Hf2CN (P4/mmm, #123) / DFT (r2SCAN) (remark: doubtful: it includes the strain energy of another functional's geometry) / mixing energy relative to HfC and HfN in the Fm-3m structure: -75.97 meV atom⁻¹